Computed values

formula	space group	theory	B$_0$ [GPa]
Au$_7$Sn	Fm$\bar{3}$m, no. 225	PET-MAD-S 1.6 (machine-learned potential)	113